B for Si in plane 5 (site 1, with 1 Ge and 3 Si as neighbours) at a contact of amorphous Ti0.33(Si,Ge)0.67 on Si0.5Ge0.5, sample 4 by a tunnelling model on HSE06+SOC → decimal logarithm of the specific contact resistivity in ohm cm² -9.38
Al replacing Si in atomic plane 1 of the interface between amorphous Ti0.50Si0.50 and Si (site 5, coordinated to 1 Ti and 4 Si, wide sample 6) by a tunnelling model on r2SCAN (VASP, relaxed) → decimal logarithm of the specific contact resistivity in ohm cm² -9.00
P-doped a-Ti0.50(Si,Ge)0.50/Si0.5Ge0.5 contact sample 3 (dopant on Si site 2, plane 2, coordination: 2 Ge + 2 Si) by a tunnelling model on r2SCAN (VASP, relaxed) → decimal logarithm of the specific contact resistivity in ohm cm² -9.14
Ga for Ge in the film (site 3, with 4 Ti, 2 Ge and 1 Si as neighbours) at a contact of amorphous Ti0.50(Si,Ge)0.50 on Si0.5Ge0.5, sample 4 by a tunnelling model on r2SCAN (our DFT code, unrelaxed, k points: 4) → decimal logarithm of the specific contact resistivity in ohm cm² -9.09
interstitial In in the amorphous film of an a-Ti0.50Si0.50/Si contact (site 2, 2 Ti and 7 Si neighbors, sample 10) by a tunnelling model on r2SCAN (VASP, relaxed, spin orbit: False) → decimal logarithm of the specific contact resistivity in ohm cm² -8.57
a-Ti0.50Si0.50/Si interface model 1 with B_Si in plane 5 (site 1, 4 Si in the first shell) by a tunnelling model on r2SCAN (VASP, relaxed) → decimal logarithm of the specific contact resistivity in ohm cm² -9.34
Sb-doped a-Ti0.50(Si,Ge)0.50/Si0.5Ge0.5 contact sample 2 (dopant on Si site 1, plane 5, coordination: 2 Ge + 2 Si) by a tunnelling model on r2SCAN (our DFT code, unrelaxed, spin orbit: False) → decimal logarithm of the specific contact resistivity in ohm cm² -9.55
In_i in the a-Ti0.50(Si,Ge)0.50 layer of a contact to Si0.5Ge0.5 (site 2, coordination 3 Ge + 4 Si, sample #15) by a tunnelling model on r2SCAN (VASP, relaxed, spin orbit: False) → decimal logarithm of the specific contact resistivity in ohm cm² -9.06
wide sample 2 of the Si0.5Ge0.5/amorphous Ti0.50(Si,Ge)0.50 interface with As in place of Si at site 1 of layer 5 (surrounded by 1 Ge and 3 Si) by a tunnelling model on HSE06+SOC → decimal logarithm of the specific contact resistivity in ohm cm² -9.16
Sb_Si impurity at film site 10 in wide sample 10 of the Si/a-Ti0.50Si0.50 interface (local coordination 4 Ti + 3 Si) by a tunnelling model on HSE06+SOC → decimal logarithm of the specific contact resistivity in ohm cm² -9.01
As substituting for Si on the film side of the interface between Si and amorphous Ti0.50Si0.50 (sample 15, site 8, coordinated by 7 Ti and 2 Si) by a tunnelling model on r2SCAN (our DFT code, on VASP's structure) → decimal logarithm of the specific contact resistivity in ohm cm² -9.18
S replacing Si in atomic plane 1 of the interface between amorphous Ti0.50Si0.50 and Si (site 1, coordinated to 2 Ti and 3 Si, wide sample 1) by a tunnelling model on r2SCAN (VASP, unrelaxed) → decimal logarithm of the specific contact resistivity in ohm cm² -9.39